Task: estimate the r2SCAN+D3(BJ)-ATM result for CaMgC$_3$ [Pmn2$_1$].
Answer: hole mass (harmonic mean over directions) 1.168 m_e and highest zone-centre vibration of the computed cell 1783 cm⁻¹

Task: estimate the rev-vdW-DF2 result for SnBiO$_2$I [I4mm] (remark: doubtful).
Answer: hole mass (harmonic mean over directions) 1.348 m_e

Q: What does PBEsol give for Li$_2$Ga$_2$SeTe$_3$ [C2]?
A: The hole mass (harmonic mean over directions) is 0.341 m_e, the shear modulus (Hill average) is 13.75 GPa, the Young's modulus (Hill average) is 36.00 GPa, the Poisson's ratio (Hill average) is 0.309 and the longitudinal speed of sound in a polycrystal is 3.280 km/s.

Q: What does PBEsol give for Zr$_2$Ti$_2$Pd$_3$PtSi$_4$ [Fmm2]?
A: The hole mass (harmonic mean over directions) is 0.721 m_e, the shear modulus (Hill average) is 64.10 GPa, the Young's modulus (Hill average) is 169.5 GPa, the highest zone-centre vibration of the computed cell is 340.8 cm⁻¹, the energy of mixing from ZrTiPt2Si2 and ZrTiPd2Si2 in the P-4m2 structure is 0.483 meV/atom and the Poisson's ratio (Hill average) is 0.322.

Q: What does r²SCAN give for MgPb$_2$Ge$_2$S$_5$ [R3m]?
A: The hole mass (harmonic mean over directions) is 0.182 m_e.

Task: estimate the r²SCAN result for Y2O2Te [P-3m1].
Answer: hole mass (harmonic mean over directions) 0.390 m_e

Q: What does r²SCAN give for KCuC$_2$ [P4/mmm]?
A: The hole mass (harmonic mean over directions) is 1.013 m_e.

Q: What does rev-vdW-DF2 give for Sr4PbSe5 [I4/m]?
A: The hole mass (harmonic mean over directions) is 0.373 m_e.

Q: What does SCAN+rVV10 give for AlAsSiSe [P3m1]?
A: The hole mass (harmonic mean over directions) is 0.390 m_e.

Q: What does TASK give for Ba$_3$Ga$_2$O$_6$ [I4/mmm]?
A: The hole mass (harmonic mean over directions) is 1.212 m_e.

Task: estimate the vdW-DF-cx result for SrYCuS3 [Cmcm].
Answer: hole mass (harmonic mean over directions) 0.587 m_e

Task: estimate the HSE06+D3(BJ) result for Al$_2$S$_2$Te [C2/m].
Answer: hole mass (harmonic mean over directions) 0.348 m_e, shear modulus (Hill average) 20.74 GPa, Young's modulus (Hill average) 52.95 GPa, highest zone-centre vibration of the computed cell 495.8 cm⁻¹ and Poisson's ratio (Hill average) 0.277

Task: estimate the SCAN result for KNa2TlCl4 [P2/m].
Answer: hole mass (harmonic mean over directions) 1.465 m_e

Task: estimate the vdW-DF3-opt1 result for BiSbSe$_2$Te [Cm] (remark: doubtful: the gap is so narrow that the bands may be inverted).
Answer: hole mass (harmonic mean over directions) 0.151 m_e

Q: What does MVS give for Na3TeO4Cl [P-43m] (remark: doubtful)?
A: The hole mass (harmonic mean over directions) is 3.338 m_e.

Task: estimate the HSE06 result for K2CaMgAs2 [P-4m2] (remark: doubtful).
Answer: hole mass (harmonic mean over directions) 1.621 m_e

Q: What does HLE16 give for LiAgLuBiTe4 [P2/m]?
A: The hole mass (harmonic mean over directions) is 0.264 m_e.

Q: What does r²SCAN give for ordered MgSe$_{0.8}$Te$_{0.2}$ [R3m]?
A: The hole mass (harmonic mean over directions) is 0.537 m_e.

Q: What does LDA give for BAl$_2$P$_2$As [P3m1]?
A: The hole mass (harmonic mean over directions) is 0.311 m_e.

Q: What does r²SCAN give for MnGa2O4 [I-4] (remark: doubtful)?
A: The hole mass (harmonic mean over directions) is 4.493 m_e.

Task: estimate the r²SCAN result for Ag$_3$VTe$_4$ [P$\bar{4}$3m].
Answer: hole mass (harmonic mean over directions) 0.463 m_e, shear modulus (Hill average) 8.43 GPa, Young's modulus (Hill average) 22.22 GPa, elastic constant C11 35.65 GPa and elastic constant C12 12.56 GPa

Q: What does MS-PBEl give for Pb3Zn2Se5 [R3m]?
A: The hole mass (harmonic mean over directions) is 0.562 m_e.

Task: estimate the MGGAC result for Rb$_2$Na$_2$SeTe [P4mm] (remark: doubtful).
Answer: hole mass (harmonic mean over directions) 1.312 m_e

Q: What does PBEsol give for SrMg2As2 [I4/mmm] (remark: doubtful: the gap is so narrow that the bands may be inverted)?
A: The hole mass (harmonic mean over directions) is 0.383 m_e.